Formula; Case; Method; Remark; Result
OH-terminated α-cristobalite SiO₂(101) with 4.9 single Si-OH groups per nm²; band of the O-H stretch of OH bonded to Hf and Zr (one mode per cell) at the reacting site after the step Zr-O-H* + HfCl4 → Zr-O-HfCl3* + HCl (earlier: ZrCl4 binds at O-H and loses Cl as HCl, then H2O replaces the grafted group's Cl with OH, releasing HCl (three times)), cell area 1.6 nm²; DFT (PBEsol); the product may have lower forms; mean internuclear distance r of the bonds taking part in the stretch 0.974 Å
beta-gallia; Be_{Ga}, charge +1, spin 1, on the Ga site with 4 O at a mean 1.84 Å, about C1 symmetry, nucleus: O with 1 Be at 1.73 Å and 2 Ga at 1.93 to 2.13 Å, 2.67 Å from the atom with the most spin; DD-PBE0 on HSE06 geometries; a lower, rearranged state exists; "isotropic hyperfine parameter a for ¹⁷O -33.7 MHz; ¹⁷O anisotropic HFCC A_aniso (A∥ = A_iso + 2A_aniso) -58.7 MHz; ¹⁷O quadrupolar coupling constant CQ -10.4 MHz; Voronoi spin population of the atom 0.756 electrons"
F on O's site in amorphous In-Zn oxide (In:Zn = 1:3); at an O site originally bonded to Zn at 1.99 Å, Zn at 2.02 Å, In at 2.13 Å, In at 2.30 Å; HSE06 (relaxed in HSE06); "a learned potential made the glass; not checked against measurements; one site in one model; one of its charges may have a lower form; includes a lasting rearrangement of the glass"; transition level ε(-1/+1) measured down from the CBM -1.08 eV
aluminium nitride; Pd_{Al}, overall spin moment 3 μB when the defect charge is 0, 2 μB when it is -1; HSE06 hybrid DFT; -; "generalised configuration coordinate offset ΔQ between the 0 and -1 charge states 0.95 amu^½ Å; maximum atomic displacement between charge states 0 and -1 0.13 Å"
amorphous InGaZnO_x (In/Ga/Zn molar ratio 4/1/1); "O atom (bonded to 4 In; 3.19 Å from the defect) at interstitial H (charge -1; as H on metal; nearest metals In at 1.8 Å, In at 3.1 Å, In at 3.4 Å, In at 3.5 Å and In at 3.5 Å)"; LAK on r2SCAN geometries; "such values missed their lab check; a learned potential made the glass; usually not the lowest form at this charge; the sign means little, as η is near 1"; electric quadrupole coupling constant C_Q of the O-17 nucleus 2.49 MHz
Co at the coincidence interface of Ir(111) with bcc Ta(110); one solute atom per 0.77 nm², matched at 6:5 surface cells, rotated by 19.5°, Ta strained by 0.8% and -1.3%; DFT (PBEsol); "the same calculation in r2SCAN missed its lab check; an idealized interface, with no sites tried inside the Ta; the conductor would break within itself first"; Δ(2γ_int) per solute atom in the Rice-Wang model, solute on the Ir fracture surface (negative = embrittling) -0.10 eV
Zn on Hf's site near the interface of amorphous HfO2 on amorphous InGa3Zn2O8; 0.1 Å into the amorphous InGa3Zn2O8 from interface 1, at a site bonded to 6 O, Fermi level at the VBM of amorphous InGa3Zn2O8, against hcp Zn and hcp Hf; HSE06 hybrid DFT; "one site in one model; includes a wider rearrangement of the stack; not converged with the cell's size; a hybrid's energy for a metal is a doubtful reference; not checked against measurements"; "ΔEf, charge state +2 6.54 eV; ΔEf, charge state +1 6.83 eV; ΔEf, charge state 0 8.60 eV; ΔEf, charge state -1 10.38 eV"
N dopant at the O site of amorphous In-Zn-O with cation ratio In:Zn = 1:2; -; HSE06 hybrid DFT; "a learned potential made the glass; not checked against measurements, and a related check on crystals missed; a single hole may be bound too weakly"; "σ[ε(+1/0)], site-to-site 0.41 eV; RMS deviation of E(+1/0) − EV from its site average 0.42 eV"
Mg_4 on bare β-Mo₂N-type tetragonal W₂N(001); best structure from the search, no reaction with the substrate; RPBE; "the same calculation in r2SCAN+rVV10 missed its lab check; a larger cell may hold a lower, longer shape; the surface is metastable, as it has a lower form"; "binding energy per atom relative to isolated adatoms (positive = bound) 0.31 eV; detachment energy of one atom to an isolated adatom 0.58 eV; E_f/atom, referenced to the bulk metal -0.41 eV; Eb/n relative to isolated gas-phase atoms (positive = bound) 1.74 eV; E_2 + E_2 − EN (adsorbed clusters, N the total number of atoms) 0.73 eV"
amorphous Si₃N₄ with NH₂ and NH surface densities of 4.3 and 4.3 nm⁻²; "etch step (*N)SiF3 + HCl(g) → *NH + SiClF3(g) (HCl breaking the last Si-N back bond; once the site has reacted with 2 HF), Si center with bond distances of 1.57, 1.58 and 1.59 Å to F and 1.68 Å to N before reaction, 1.68 Å bond cleaved, 1.16 nm² simulation cell"; rev-vdW-DF2//r2SCAN+rVV10; "not checked against measurements; one patch of a glass that a learned potential made; one site of one small amorphous model; the reference surface relaxed to a lower form; the surface is metastable, as it has a lower form"; E(separated products) − E(separated reactants) at the best site found -0.31 eV
B-tantalum(V) oxide; N_{O}, 8f position, CN = 2 (Ta), average neighbour distance 1.92 Å; HSE06 hybrid DFT; this charge state isn't settled; "distance between N and its nearest neighbor O in the +4 charge state 1.29 Å; magnitude of the N displacement from its lattice site for defect charge +4 1.93 Å"
gaseous FeBr(CO)2; name: bromodicarbonyliron; G0W0@ωB97X-D3(BJ)//ωB97X-D3(BJ); "not checked against measurements; a ground state's spin is unsure"; "ionisation energy of occupied level 1, counted from the highest, degenerate levels grouped 7.9 eV; ionisation energy of occupied level 2, counted from the highest, degenerate levels grouped 8.3 eV; ionisation energy of occupied level 3, counted from the highest, degenerate levels grouped 9.0 eV; ionisation energy of occupied level 4, counted from the highest, degenerate levels grouped 9.6 eV; ionisation energy of occupied level 5, counted from the highest, degenerate levels grouped 9.6 eV; ionisation energy of occupied level 6, counted from the highest, degenerate levels grouped 9.8 eV"
amorphous InGaZnO_x (In/Ga/Zn molar ratio 1/4/1); "O atom (neighbours Ga at 1.90 Å (which has 4 O), Ga at 1.94 Å (5 O), Ga at 2.06 Å (5 O), Ga at 2.13 Å (5 O); 3.66 Å from the defect) at interstitial H (charge -1; as H on metal; nearest metals Ga at 1.6 Å, Ga at 1.6 Å, Ga at 2.5 Å, Ga at 3.1 Å and Ga at 3.3 Å)"; LAK ΔSCF on r2SCAN geometries; "not checked against measurements; a learned potential made the glass; usually not the lowest form at this charge; includes a lasting rearrangement of the glass; without the cell's charged background, about 0.2 eV higher per unit of positive charge"; O 1s core-level binding energy shift relative to the O average in the defect-free film 0.44 eV
hydroxyl-covered hexagonal La₂O₃(0001) bearing 10.0 OH groups per square nanometer; "C atom (in C6H17N2OZr; bonded to 3 H and C; one of 2 alike) of the adsorbed product of the step O-Zr(NEtMe)3* + H2O → O-Zr(NEtMe)2(OH)* + HNEtMe (earlier: Zr(NEtMe)4 binds at O-H and loses NEtMe as HNEtMe), surface coverage 0.83 nm⁻²"; r2SCAN+rVV10; "one of several forms of this termination; the surface is metastable, as it has a lower form; the product may have lower forms"; "bonded C–H distance 1.09 Å; length of the C–C bond 1.53 Å; vertical offset Δz from the highest non-H atom of the pre-adsorption surface 4.0 Å"
one Na atom on free-standing pristine graphene, at 2% biaxial tension; -; rev-vdW-DF2 on r2SCAN+rVV10 geometries; "the same calculation in r2SCAN+rVV10 missed its lab check; may not be converged"; "E_bind at the most favourable binding site, free-atom reference, positive when bound 0.91 eV; saddle-point energy for permeation relative to the free atom 11.90 eV"
Pt_i in amorphous InGaZnO₄; total charge +2, EF halfway between the band edges, sample mean over cells with the metal at each cell's lowest-energy site; r2SCAN meta-GGA; "not checked against measurements; a learned potential made the glass"; "insertion energy relative to bulk Pt 0.22 eV; E_sol vs. isolated Pt atom -5.44 eV"